First-principles data

| Formula | Space group | Theory | Wavelength of the dip in R(λ) [nm] | Reflectance at the dip minimum [%] |
|---|---|---|---|---|
| tetragonal BaZn2Al2 | No. 139 | r²SCAN | 430 | 52 |
| Ni3Au2Sn2 | R-3m | r²SCAN | 440 | 43 |
| tetragonal Mg2TiRh5B2 | No. 127 | r²SCAN | 670 | 46 |
| tetragonal CaY2Si2 | No. 127 | r²SCAN | 490 | 42 |
| LuNi2Al3 | P6/mmm | r²SCAN | 440 | 41 |
| orthorhombic Ca2Au3Ga | No. 69 | r²SCAN | 590 | 54 |
| monoclinic Sc3ZrTi2N6 | No. 12 | r²SCAN | 570 | 13 |
| rhombohedral YScZn17 | No. 160 | r²SCAN | 600 | 57 |
| orthorhombic Ca2LaCu4Si4 | No. 71 | r²SCAN | 520 | 42 |
| orthorhombic Ba4Pd3Si | No. 25 | r²SCAN | 480 | 39 |
| VFe2 | I4/mmm | r²SCAN | 570 | 50 |
| BaSr2CaCu | P4/mmm | r²SCAN | 430 | 43 |
| tetragonal Sc5Ni4Al | No. 123 | r²SCAN | 520 | 39 |
| CsCl-type LaIn | Pm-3m | r²SCAN | 650 | 56 |
| cubic LaYPd4 | No. 216 | r²SCAN | 490 | 50 |
| orthorhombic Sc4GaCBi | No. 63 | r²SCAN | 570 | 40 |
| rhombohedral LaAuSbS | No. 166 | r2SCAN+rVV10 | 720 | 32 |
| CuAuTe2 | I-42d | r2SCAN+rVV10 | 450 | 5 |
| orthorhombic Sr2Mg5In5 | No. 47 | r²SCAN | 520 | 66 |
| orthorhombic SrCaCuAu | No. 38 | r²SCAN | 630 | 50 |
| monoclinic Mg2In3Bi2 | No. 12 | r2SCAN+rVV10 | 630 | 68 |
| velikite (Cu2HgSnS4) | - | r²SCAN | 410 | 23 |
| tetragonal CaPt2InGe | No. 129 | r²SCAN | 690 | 62 |
| rhombohedral Cu2Al3 | No. 166 | r²SCAN | 420 | 70 |
| monoclinic Ir3Te2Se4 | No. 12 | r²SCAN | 720 | 42 |
| orthorhombic Rb2MgTlSb2 | No. 72 | r2SCAN+rVV10 | 740 | 25 |
| tetragonal VRhPt2 | No. 123 | r²SCAN | 400 | 64 |
| orthorhombic Sr3Bi4 | No. 63 | r2SCAN+rVV10 | 480 | 45 |
| cubic ScRuRhGa | No. 216 | r²SCAN | 440 | 37 |
| hexagonal CeNiAl | No. 189 | r²SCAN | 580 | 50 |
| trigonal Pa2NpO6 | No. 164 | r2SCAN+U | 520 | 11 |
| monoclinic Sc2CuAs | No. 11 | r²SCAN | 570 | 35 |